PBE0-D4//rev-vdW-DF2 run on solid Zr(C15H27N2)(C7H7) (C15H27N2 has SMILES CC(C)(C)c1nc(C(C)(C)C)c(C(C)(C)C)[n-]1, C7H7 has SMILES C1=CC=C[CH-]C=C1), molecular crystal in the P21/c structure, primitive cell of 4 formula units (remark: the same calculation in rev-vdW-DF2 missed its lab check on differences between like compounds) finished: static sublimation energy (no vibrations) = 102.8 kJ/mol, sublimation enthalpy at 298 K (estimated as the static energy minus 2RT) = 97.8 kJ/mol, D4 dispersion part of the static sublimation energy = 117.6 kJ/mol
PBE0-D4//rev-vdW-DF2 run on sublimation 1/2 Al2(C6H15OSi)4H2(s) → AlC12H31O2Si2(g) (C6H15OSi has SMILES CC(C)(C)[Si](C)(C)[O-]), molecular crystal, space group Pbcn, 4 formula units per primitive cell (remark: the same calculation in rev-vdW-DF2 missed its lab check on differences between like compounds) finished: static sublimation energy (no vibrations) = 204.1 kJ/mol, sublimation enthalpy at 298 K (estimated as the static energy minus 2RT) = 199.2 kJ/mol
rev-vdW-DF2 run on 1/2 Mo2Cl10(s) → MoCl5(g), molecular crystal in the P21/c structure, primitive cell of 4 formula units (remark: this method missed its lab check on differences between like compounds; the crystal's electronic state is unsure; this functional's sublimation energies depend on the pseudopotentials) finished: static sublimation energy (no vibrations) = 99.6 kJ/mol, sublimation enthalpy at 298 K = 94.9 kJ/mol
r2SCAN+rVV10//rev-vdW-DF2 run on sublimation 1/2 Zr2(C7H17N2O)2(OiPr)6(s) → ZrC16H38N2O4(g) (C7H17N2O has SMILES CN(C)CC([O-])CN(C)C), molecular solid with C2/c symmetry, 4-formula-unit primitive cell, idealized ordered version of a disordered crystal (remark: the same calculation in rev-vdW-DF2 missed its lab check on differences between like compounds) finished: static sublimation energy (no vibrations) = 187.3 kJ/mol, sublimation enthalpy at 298 K (estimated as the static energy minus 2RT) = 182.4 kJ/mol
r2SCAN+rVV10//rev-vdW-DF2 run on sublimation Bi2(Et)4(s) → Bi2(Et)4(g), molecular crystal in the P21/c structure, primitive cell of 2 formula units (remark: the same calculation in rev-vdW-DF2 missed its lab check on differences between like compounds) finished: static sublimation energy (no vibrations) = 106.5 kJ/mol, sublimation enthalpy at 298 K = 102.8 kJ/mol
rev-vdW-DF2 run on sublimation Ga2(C7H16NO)2(tBu)4(s) → Ga2(C7H16NO)2(tBu)4(g) (C7H16NO has SMILES CC(C)(C)NCCC[O-]), molecular solid with C2/c symmetry, 4-formula-unit primitive cell, idealized ordered version of a disordered crystal (remark: this method missed its lab check on differences between like compounds; this functional's sublimation energies depend on the pseudopotentials) finished: static sublimation energy (no vibrations) = 182.3 kJ/mol, sublimation enthalpy at 298 K (estimated as the static energy minus 2RT) = 177.3 kJ/mol, energy to separate the crystal into unrelaxed molecules = 201.1 kJ/mol, energy change of a free molecule on relaxing from its shape in the crystal = -18.8 kJ/mol
PBE0-D4//rev-vdW-DF2 run on solid Mn2(C8H6)(CO)6 (C8H6 has SMILES C1=CC2=CC=CC2=C1), molecular crystal, space group P-1, 1 formula unit per primitive cell (remark: the same calculation in rev-vdW-DF2 missed its lab check on differences between like compounds) finished: static sublimation energy (no vibrations) = 110.4 kJ/mol, sublimation enthalpy at 298 K = 104.5 kJ/mol, D4 dispersion part of the static sublimation energy = 115.0 kJ/mol
PBE0-D4//rev-vdW-DF2 run on sublimation reaction 2 CdI2(s) → Cd2I4(g), sheet structure in P3m1, primitive cell of 10 formula units (remark: the same calculation in rev-vdW-DF2 missed its lab check on differences between like compounds) finished: static sublimation energy (no vibrations) = 236.8 kJ/mol, sublimation enthalpy at 298 K (estimated as the static energy minus 2RT) = 231.9 kJ/mol
r2SCAN+rVV10//rev-vdW-DF2 run on sublimation of crystalline MoSF4 as intact molecules, chain structure, space group Pca21, 24 formula units per primitive cell (remark: the same calculation in rev-vdW-DF2 missed its lab check on differences between like compounds; the volume may be wrong, to judge by measurements) finished: static sublimation energy (no vibrations) = 80.4 kJ/mol, sublimation enthalpy at 298 K (estimated as the static energy minus 2RT) = 75.4 kJ/mol
rev-vdW-DF2 run on solid Cd(tmeda)(C8H4F3O2S)2 (C8H4F3O2S has SMILES O=C(C=C([O-])C(F)(F)F)c1cccs1), molecular crystal in the P21/c structure, primitive cell of 4 formula units (remark: this method missed its lab check on differences between like compounds; this functional's sublimation energies depend on the pseudopotentials) finished: static sublimation energy (no vibrations) = 188.3 kJ/mol, sublimation enthalpy at 298 K (estimated as the static energy minus 2RT) = 183.3 kJ/mol, energy to separate the crystal into unrelaxed molecules = 203.0 kJ/mol, energy change of a free molecule on relaxing from its shape in the crystal = -14.7 kJ/mol
r2SCAN+rVV10//rev-vdW-DF2 run on sublimation Ga2(C5H10N)2(Me)4(s) → Ga2(C5H10N)2(Me)4(g) (C5H10N has SMILES [NH-]C1CCCC1), molecular crystal, space group P21, hypothetical packing copied from the Al analogue (remark: the same calculation in rev-vdW-DF2 missed its lab check on differences between like compounds) finished: static sublimation energy (no vibrations) = 125.2 kJ/mol, sublimation enthalpy at 298 K = 121.3 kJ/mol
r2SCAN-D4//rev-vdW-DF2 run on solid Cr(C20H30Si) (C20H30Si has SMILES Cc1c(C)c(C)[c-]([Si](C)(C)[c-]2c(C)c(C)c(C)c2C)c1C), molecular crystal in the P-1 structure, primitive cell of 4 formula units (remark: the same calculation in rev-vdW-DF2 missed its lab check on differences between like compounds) finished: static sublimation energy (no vibrations) = 113.8 kJ/mol, sublimation enthalpy at 298 K (estimated as the static energy minus 2RT) = 108.8 kJ/mol, D4 dispersion part of the static sublimation energy = 80.2 kJ/mol
PBE0-D4//rev-vdW-DF2 run on solid Cr(thd)2(bipy), molecular crystal, space group Pbcn, 4 formula units per primitive cell (remark: the same calculation in rev-vdW-DF2 missed its lab check on differences between like compounds) finished: static sublimation energy (no vibrations) = 146.6 kJ/mol, sublimation enthalpy at 298 K (estimated as the static energy minus 2RT) = 141.6 kJ/mol, D4 dispersion part of the static sublimation energy = 183.5 kJ/mol
r2SCAN-D4//rev-vdW-DF2 run on solid C3H9B3Cl9N3Si3 (SMILES Cl[Si](Cl)(Cl)CB1NB(C[Si](Cl)(Cl)Cl)NB(C[Si](Cl)(Cl)Cl)N1), molecular crystal in the R3c structure, primitive cell of 2 formula units (remark: the same calculation in rev-vdW-DF2 missed its lab check on differences between like compounds) finished: static sublimation energy (no vibrations) = 138.3 kJ/mol, sublimation enthalpy at 298 K = 134.0 kJ/mol, D4 dispersion part of the static sublimation energy = 85.8 kJ/mol
rev-vdW-DF2 run on solid Fe(C10H16NO2)(hmds) (C10H16NO2 has SMILES CC([O-])=CC(C)=NCC1CCCO1), molecular crystal, space group P21/c, 4 formula units per primitive cell (remark: this method missed its lab check on differences between like compounds; this functional's sublimation energies depend on the pseudopotentials) finished: static sublimation energy (no vibrations) = 145.2 kJ/mol, sublimation enthalpy at 298 K (estimated as the static energy minus 2RT) = 140.3 kJ/mol, energy to separate the crystal into unrelaxed molecules = 153.2 kJ/mol, energy change of a free molecule on relaxing from its shape in the crystal = -8.0 kJ/mol
rev-vdW-DF2 run on sublimation Zn(C4H7)2(s) → Zn(C4H7)2(g) (C4H7 has SMILES [CH-]=C(C)C), chain structure, space group P21, 16 formula units per primitive cell (remark: this method missed its lab check on differences between like compounds; this functional's sublimation energies depend on the pseudopotentials) finished: static sublimation energy (no vibrations) = 92.3 kJ/mol, sublimation enthalpy at 298 K (estimated as the static energy minus 2RT) = 87.3 kJ/mol
r2SCAN-D4//rev-vdW-DF2 run on solid Lu(diglyme)(hfac)3, molecular crystal, space group Pna21, 4 formula units per primitive cell, hypothetical packing copied from the Tb analogue (remark: the same calculation in rev-vdW-DF2 missed its lab check on differences between like compounds) finished: static sublimation energy (no vibrations) = 137.6 kJ/mol, sublimation enthalpy at 298 K (estimated as the static energy minus 2RT) = 132.6 kJ/mol, D4 dispersion part of the static sublimation energy = 80.3 kJ/mol
PBE0-D4//rev-vdW-DF2 run on solid Os(cod)(acac)2, hypothetical P21/c molecular crystal with 4 formula units in the primitive cell, packing taken from the Ru analog (remark: the same calculation in rev-vdW-DF2 missed its lab check on differences between like compounds) finished: static sublimation energy (no vibrations) = 114.4 kJ/mol, sublimation enthalpy at 298 K (estimated as the static energy minus 2RT) = 109.4 kJ/mol, D4 dispersion part of the static sublimation energy = 128.2 kJ/mol
r2SCAN+rVV10//rev-vdW-DF2 run on sublimation Ti2(C7H12N3)4(NtBu)2(s) → Ti2(C7H12N3)4(NtBu)2(g) (C7H12N3 has SMILES C1CN=C2[N-]CCCN2C1), molecular crystal of Pbca symmetry, primitive cell containing 4 formula units (remark: the same calculation in rev-vdW-DF2 missed its lab check on differences between like compounds) finished: static sublimation energy (no vibrations) = 236.4 kJ/mol, sublimation enthalpy at 298 K (estimated as the static energy minus 2RT) = 231.4 kJ/mol
r2SCAN-D4//rev-vdW-DF2 run on sublimation 1/2 Al2(C4H11OSi)2(CH2SiMe3)4(s) → AlC12H33OSi3(g) (C4H11OSi has SMILES C[Si](C)(C)C[O-], CH2SiMe3 has SMILES C[Si](C)(C)[CH2-]), hypothetical P-1 molecular crystal with 2 formula units in the primitive cell, packing taken from the Ga analog (remark: the same calculation in rev-vdW-DF2 missed its lab check on differences between like compounds) finished: static sublimation energy (no vibrations) = 200.2 kJ/mol, sublimation enthalpy at 298 K = 194.7 kJ/mol
rev-vdW-DF2 run on sublimation Os2(C5Me5)2H4(s) → Os2(C5Me5)2H4(g), molecular crystal in the P2/c structure, primitive cell of 2 formula units (remark: this method missed its lab check on differences between like compounds; this functional's sublimation energies depend on the pseudopotentials) finished: static sublimation energy (no vibrations) = 137.8 kJ/mol, sublimation enthalpy at 298 K = 137.9 kJ/mol, energy to separate the crystal into unrelaxed molecules = 145.2 kJ/mol, energy change of a free molecule on relaxing from its shape in the crystal = -7.4 kJ/mol
rev-vdW-DF2 run on sublimation 1/2 Zn2(C7H14NS2)4(s) → ZnC14H28N2S4(g) (C7H14NS2 has SMILES CCCCN(CC)C(=S)[S-]), molecular crystal, space group Pbca, 4 formula units per primitive cell, an ordered model of a disordered crystal (remark: this method missed its lab check on differences between like compounds; this functional's sublimation energies depend on the pseudopotentials) finished: static sublimation energy (no vibrations) = 174.1 kJ/mol, sublimation enthalpy at 298 K (estimated as the static energy minus 2RT) = 169.1 kJ/mol
r2SCAN+rVV10//rev-vdW-DF2 run on sublimation 1/2 Nb2(OiPr)8(OMe)2(s) → NbC13H31O5(g), molecular solid, space group P-1, 1 formula unit in the primitive cell, assumed isostructural with the tantalum analog (remark: the same calculation in rev-vdW-DF2 missed its lab check on differences between like compounds) finished: static sublimation energy (no vibrations) = 151.0 kJ/mol, sublimation enthalpy at 298 K = 147.1 kJ/mol
rev-vdW-DF2 run on solid Cr(C14H24N)2 (C14H24N has SMILES Cc1c(C(C)(C)C)[n-]c(C(C)(C)C)c1C), molecular crystal in the P21/c structure, primitive cell of 4 formula units (remark: this method missed its lab check on differences between like compounds; this functional's sublimation energies depend on the pseudopotentials) finished: static sublimation energy (no vibrations) = 132.5 kJ/mol, sublimation enthalpy at 298 K (estimated as the static energy minus 2RT) = 127.6 kJ/mol, energy to separate the crystal into unrelaxed molecules = 139.5 kJ/mol, energy change of a free molecule on relaxing from its shape in the crystal = -7.0 kJ/mol